| Formula | Case | Theory | Remark | Hf 4f7/2 binding energy (referenced to the vacuum level of the adsorbate-free surface, calibrated to one measured line) [eV] |
|---|---|---|---|---|
| amorphous HfO2 surface with OH at an areal density of 6.7 nm⁻² | surface Hf atom (bonded to 6 O, and to Br of the adsorbate; 3.1 Å below the adsorbate-free surface's top heavy atom) beside intact adsorbed SiBr4, coverage 0.84 × 10¹⁴ cm⁻² | PBEsol ΔSCF on r²SCAN+rVV10 geometries | its lab check passed, but had no case like this; one small patch, and a learned potential made the glass; its calibration, in a metal, may not carry over; at best metastable, as a reacted form is lower; less sure for a transition metal in a compound | 20.63 |